* SnCaNa2O4 in C2/m, No. 12, biaxially strained by +1.6% in the (010) plane: HSE06@PBE calculated energy band gap 3.63 eV
* akimotoite (magnesium metasilicate) in R-3, No. 148, biaxially strained by +1.5% in the (0001) plane: PBE+D3 calculated minimum direct band gap 5.915 eV; vs experimental value: unstrained MgSiO3 (enstatite, Pbca): band gap = 8.8 eV (300 K, normal-incidence specular reflectance)